Computed values

Formula & Symmetry & System & Method & Remark & Result \\
\hline
MgLa2IrO6 & P21/c & (010) surface, 8.4 Å film & r²SCAN & - & electron affinity χ 4.29 eV \\
Sc9Al3O2 & P-3m1 & Zn substituting for Al (site 1 of 2), 1 in 6 & r²SCAN & - & lattice parameter a 6.212 Å; c-axis length 7.616 Å; average bond length at the dopant site (12 nearest neighbors) 3.102 Å; relative change in volume per atom -0.388 % \\
V2MgO4 & No. 141 & Te_{V}, 1/8 substitution & r²SCAN & - & lattice parameter a 5.985 Å; c-axis length 8.619 Å; average bond length at the dopant site (6 nearest neighbors) 2.149 Å; relative change in volume per atom 4.878 % \\
Al4N3P & No. 6 & Si_{P}, 1/4 substitution & r²SCAN & - & net spin magnetisation per cell 1 μ_B; largest local spin magnetic moment μ_spin 0.070 μ_B \\
GaCo3 & - & (100) surface slab, thickness of about 7 Å, with substitution of the outermost Ga by Sn & GGA-PBEsol & - & work function Φ 4.68 eV \\
Hf3S2SeTe3 & P31m & sheet, 1 layer & r2SCAN+rVV10 & doubtful: it includes the strain energy of another functional's geometry & E_f -1.28 eV per atom \\
Rh6SrGe3Si & No. 187 & Sb_{Si}, 1/6 substitution & GGA-PBEsol & - & electronic density of states near the Fermi level (within about 0.4 eV) 0.410 states/eV per atom \\
Tl3Sr5 & No. 69 & V_{Tl}⁰ (10-fold site), 32-atom supercell & r²SCAN & - & electronic density of states near the Fermi level (within about 0.4 eV) 1.032 states/eV per atom \\
Ni4PdW & No. 216 & - & r²SCAN & - & electronic density of states near the Fermi level (within about 0.4 eV) 0.798 states/eV per atom \\
dizinc titanate & No. 227 & V_{Zn}⁰, 28 atoms per supercell, pure elements as reference & r2SCAN+rVV10 & - & formation energy E_f 6.16 eV \\
InAgLaMg & No. 216 & - & GGA-PBEsol & without LO-TO splitting & highest optical phonon frequency at Γ 178 1/cm \\
Al6IrLa & No. 123 & Ge_{Al} (9-fold site), 1/24 substitution & HSE & - & electronic density of states near the Fermi level (within about 0.4 eV) 0.265 states/eV per atom \\